First-principles data

1. Sn₂SSe, sheet: SCAN (remark: doubtful) electron affinity 3.17 eV
2. MgZnSi₂O₆ (Cm, No. 8), -1% uniaxial strain along [010]: PBEsol lattice constant a 12.80 Å, lattice constant b 2.869 Å, lattice constant c 5.613 Å, density 3.956 g/cm³, mean distance to the nearest neighbour 1.703 Å, shortest distance from Si to its first shell of neighbours 1.601 Å
3. MoAg (Cmmm, No. 65): r²SCAN energy of formation 0.53 eV/atom
4. Al₈AsPSb₆ (Amm2, No. 38), +1.8% shear strain between [001] and [100]: PBEsol energy relative to the unstrained cell 1.096 meV/atom, shear stress 0.717 GPa